[PBEsol] Se2Sn7Te5 (space group C2/m): average volume per atom = 29.7 Å³/atom
[LDA] CuGaW4 (space group I422): average volume per atom = 14.4 Å³/atom
[r²SCAN+D3(BJ)] Cl5NbRb2Se (space group I4mm), under an applied pressure of 6 GPa (remark: without LO-TO splitting): highest optical phonon frequency at Γ = 371 1/cm
[PBEsol] Ca4S5Se3Zn4 (space group P3m1): minimum optical phonon frequency ω_min at the Γ point (imaginary modes negative) = -34.32 1/cm
[MACE-MPA-0 (machine-learned potential)] N4ZnZr3 (space group I4/mmm): minimum optical phonon frequency ω_min at the Γ point (imaginary modes negative) = 94.02 1/cm
[r²SCAN+SOC] B3CHf2 (space group Imm2): formation energy per atom = -0.68 eV/atom
[r2SCAN] Tl2HSeBr (space group P21/m), +1.2% biaxial strain in the (001) plane: average volume per atom = 28.7 Å³/atom
[HISS] AsO6PSn (space group P312) (remark: without LO-TO splitting): highest optical phonon frequency at Γ = 851 1/cm
[r2SCAN] CsO4Rb2Tc (space group I-4): minimum optical phonon frequency ω_min at the Γ point (imaginary modes negative) = 47.32 1/cm
[optB86b-vdW] CMoW (space group P-3m1): formation energy per atom = -0.07 eV/atom
[r2SCAN] sodium hydrogen selenide (space group Ama2): effective mass of electrons = 0.39 mₑ
[MACE-MPA-0 (machine-learned potential)] AuSSeY (space group Cmm2): bulk elastic modulus = 60 GPa
[PET-OMat-S (machine-learned potential)] AuCMnSc2 (space group P4/mmm), under an applied pressure of 4 GPa (remark: not the ground state; without LO-TO splitting): highest optical phonon frequency at Γ = 752 1/cm
[AM05] WNi2 (space group P6/mmm): average DOS within approximately ±0.2 eV of the Fermi level = 0.760 states/eV per atom, ⟨vF⟩ = 4.361 10⁵ m/s
[CHGNet 0.3.0 (machine-learned potential)] B20 AlPt, under biaxial strain of +1.6% in the (111) plane: E_strain = 2.743 meV atom⁻¹, mean biaxial stress (tension positive) = 1.920 GPa
[rVV10] ScPS4 (space group P-1): calculated band gap Eg = 1.53 eV